DFT results

| compound | case | functional | remark | band position (harmonic approximation) [cm-1] |
|---|---|---|---|---|
| α-cristobalite SiO2(101) with 4.9 single silanols per nm² | band of the Si-O stretch of O bonded to Hf and Si (mixed with the Hf-O stretch of O bonded to Hf and Si; motion of the slab's own bonds; one mode per cell) at the reacting site after the step O-HfCl3* + HCOOH → O-HfCl2(O2CH)* + HCl (earlier: HfCl4 binds at O-H and loses Cl as HCl), 1.6 nm² cell | rev-vdW-DF2 | such values missed their lab check in r2SCAN+rVV10; the product may have lower forms | 997 |